DFT results

compound, symmetry, case, method, remark, result
CoNi3Si2, Pmc2_1, "+3% shear, axes [100] and [010]", SevenNet-0 (machine-learned potential), -, total energy per atom referenced to zero strain 1.543 meV/atom; tangential stress 1.537 GPa
BeSO4, I-4, -1% uniaxial strain along [110], GGA-PBEsol, without LO-TO splitting, maximum zone-center phonon frequency (no LO-TO splitting) 1094 cm⁻¹